DFT results

A neutral P-on-Se antisite in tetragonal Mg₄P₂Se (P4/mmm) (vs. pure elements, 28 atoms/cell) was studied in LDA, where its defect formation energy equals 1.83 eV. hexagonal LiNa₂SbO₄ (P6̄m2) was studied in PBE+D3(BJ) (remark: doubtful: it includes the strain energy of another functional's geometry), where its E_form equals -1.24 eV/atom. trigonal Ga₂AlIn₃N₆ (P31m) was studied in AM05, where its conduction-band effective mass equals 0.10 m_e. Within PBEsol, hexagonal PtPdSi (P6̄2m) is found to have a volume of 14.3 A^3/atom. Within r2SCAN+D3(BJ), the (11-20) surface of 2H-ScCuO2 (P63/mmc) (6.5 Å film) is found to have a CBM depth below vacuum of 1.80 eV. ZnTiSb2 (R3m) was studied in optB88-vdW (remark: doubtful: it includes the strain energy of another functional's geometry), where its E_form equals 0.01 eV/atom. Within PBE+D3(BJ), rhombohedral Hf₂N₂ClBr (R3m) is found to have a volume of 17.5 A^3/atom. Within PBEsol, a neutral Si vacancy in orthorhombic Ti₂SiGe (Pmmm) (simulation box of 32 atoms) is found to have an average outward displacement of the defect's nearest neighbors of -0.019 Å and a maximum host-atom displacement of 0.098 Å.